formula  system  theory  remark  ΔE_rxn for the ligand-uptake step [eV]
bare MgO(100)  reaction MgCl2* + CO(g) → MgCl2(CO)* at a top Mg atom (originally bonded to 5 O), 1.41 nm² cell  r2SCAN+rVV10  not checked against measurements; a state may be metastable  0.13